First-principles data

[r²SCAN ΔSCF on HSE06 geometries] SiO2 on GaN(1-100), Ga atom (bonded to 3 N at 1.86 to 1.88 Å; 0.0 Å from the defect's centre; 1.0 Å into the GaN from the interface) at a Ga dangling bond (backed by three N) (charge +1; 1.0 Å into the GaN from the interface) in a stack (remark: atoms' shifts narrowly missed their lab check; one small model of the interface): core-level Ga 2p binding-energy shift (relative to the same atom without the defect) = 1.97 eV